{"compound": "HgZn4SSe4", "space_group": "R3m", "system": "As substituting for Se (site 1 of 4), 1 in 12", "method": "HSE06", "remark": "doubtful: the k-mesh, or the interpolation on it, may be too coarse", "theoretical largest E_g near the Fermi energy [eV]": 1.155}
{"compound": "Ca2N", "space_group": "R-3m", "system": "P incorporated on the N sublattice (P_N), site fraction 1/16", "method": "SCAN+rVV10", "remark": "doubtful: it includes the strain energy of another functional's geometry", "substitutional energy [eV]": 0.64}
{"compound": "Al2Co2IrMn2Rh", "space_group": "P-4m2", "system": "neutral Mn-on-Rh antisite defect (Mn_Rh), 32 atoms/cell", "method": "PBEsol", "remark": "doubtful", "average outward relaxation of the first-neighbor shell around the defect [Å]": -0.033, "greatest distance moved by any host atom [Å]": 0.098}
{"compound": "GeSiW", "space_group": "P4mm", "method": "r2SCAN", "a-axis lattice constant [Å]": 3.268, "lattice parameter c [Å]": 16.00}
{"compound": "AgF12Nb2", "system": "Br incorporated on the F sublattice (Br_F) (site 3 of 6) in a sheet, site fraction 1/24", "method": "SevenNet-l3i5 (machine-learned potential)", "substitutional energy [eV]": 1.83}
{"compound": "(100) As2Ba4O surface", "space_group": "I4mm", "system": "5.1 Å thin film", "method": "HSE06", "electron affinity [eV]": 1.25}
{"compound": "Bi2MgNi2Zr", "space_group": "I-42d", "method": "HSE06", "average volume per atom [A^3/atom]": 19.8}
{"compound": "In2Al", "space_group": "Fddd", "system": "(010) surface, 4.8 Å film", "method": "r2SCAN", "mean NN distance [Å]": 2.869, "z_max − z_min of the slab's atomic positions [Å]": 3.252, "minimum interatomic distance [Å]": 2.818}
{"compound": "TiTaSi", "space_group": "P4/nmm", "method": "HSE06", "remark": "doubtful: it includes the strain energy of another functional's geometry", "enthalpy of formation [eV/atom]": -0.64}
{"compound": "CsMo3Te3", "space_group": "P63/m", "method": "LDA", "theoretical band-gap energy [eV]": 0.00}
{"compound": "Ca2Ge2NiRu", "space_group": "P-4m2", "system": "neutral Ge-on-Ca antisite defect (Ge_Ca), 24 atoms per supercell, pure elements as reference", "method": "r²SCAN+rVV10", "formation energy E_f [eV]": 1.64}
{"compound": "CaMgO2", "system": "film, in (010) orientation,, ~9 Å thick", "method": "PBEsol", "a-axis lattice constant [Å]": 3.147, "cell length b [Å]": 6.381, "mean NN distance [Å]": 2.183, "thickness t measured between outermost atomic centres [Å]": 6.981}
{"compound": "In2Te", "space_group": "Cmcm", "method": "PBEsol", "average volume per atom [A^3/atom]": 29.4}
{"compound": "(10-10) Ga3Sr2Zn6 surface", "space_group": "P-62m", "system": "13.3 Å thin film", "method": "PBEsol", "work function [eV]": 3.27}
{"compound": "As3Sc4Te3Y2", "space_group": "P-1", "method": "r²SCAN+D3(BJ)-ATM+SOC", "theoretical band-gap energy [eV]": 0.00}
{"compound": "CaCl2O2Pb2", "space_group": "C2/m", "system": "two-dimensional structure, 2 ML", "method": "HSE06", "theoretical band-gap energy [eV]": 3.74}
{"compound": "(110) CaRh5Y4 surface", "space_group": "P4/mmm", "system": "9.6 Å thin film", "method": "HSE06", "remark": "doubtful: it includes the strain energy of another functional's geometry", "surface energy γ [J m-2]": 1.33}
{"compound": "(110) InNb8 surface", "space_group": "I4/mmm", "system": "13.9 Å thin film", "method": "r2SCAN", "mean NN distance [Å]": 2.799, "z_max − z_min of the slab's atomic positions [Å]": 11.75, "minimum interatomic distance [Å]": 2.735}
{"compound": "Si2TaZr3", "space_group": "Fmm2", "method": "rMS-RPBEl", "remark": "doubtful: it includes the strain energy of another functional's geometry", "enthalpy of formation [eV/atom]": -0.72}
{"compound": "NbGa", "space_group": "I41/amd", "system": "(001) surface, 14.8 Å film", "method": "r2SCAN", "work function [eV]": 4.03}
{"compound": "Fe4NiPt4", "space_group": "I4/mmm", "method": "LDA", "theoretical band-gap energy [eV]": 0.00}
{"compound": "fcc Ni", "system": "substitutional Cr impurity (Cr_Ni), site fraction 1/27", "method": "r2SCAN", "density of states within about 0.4 eV of the Fermi energy [states/eV per atom]": 1.185, "spin polarization around the Fermi energy [%]": -59.11, "maximum local spin moment [μB]": 2.608}
{"compound": "Mg6CdZnO8", "space_group": "Cmmm", "system": "Sb substituting for Mg (site 2 of 2), 1 in 12", "method": "HSE06", "substitutional energy [eV]": 8.05}
{"compound": "(10-10) IrPd2Te6 surface", "space_group": "P-31m", "system": "18.5 Å thin film", "method": "r2SCAN", "work function [eV]": 4.79}
{"compound": "CdIn3Ir2Sr4", "space_group": "Cm", "method": "HSE06", "theoretical band-gap energy [eV]": 0.00}
{"compound": "LaPd4Sn2", "space_group": "I4/mcm", "method": "r²SCAN+D3(BJ)-ATM", "enthalpy of formation [eV/atom]": -0.76}
{"compound": "Co4Hf3In4Ni4Zr", "space_group": "P-43m", "method": "r2SCAN", "average volume per atom [A^3/atom]": 15.4}
{"compound": "Cs2CuI6Mn", "space_group": "I4/mmm", "method": "r²SCAN+rVV10", "average volume per atom [A^3/atom]": 36.9}
{"compound": "(110) CaPPt surface", "space_group": "P213", "system": "8.7 Å thin film", "method": "r²SCAN+SOC", "work function [eV]": 2.67}
{"compound": "wurtzite-stannite Cu2MgS4Si", "system": "Ta incorporated on the Mg sublattice (Ta_Mg), site fraction 1/4", "method": "PBEsol", "substitutional energy [eV]": 4.03}
{"compound": "(100) Co2Cu5 surface", "space_group": "Immm", "system": "4.9 Å thin film", "method": "MS0", "remark": "doubtful: it includes the strain energy of another functional's geometry", "surface energy γ [J m-2]": 1.85}
{"compound": "MgRh4TiZn2", "space_group": "P4/mmm", "system": "neutral Rh-on-Mg antisite defect (Rh_Mg), 32 atoms/cell", "method": "rev-vdW-DF2", "density of states within about 0.4 eV of the Fermi energy [states/eV per atom]": 0.538}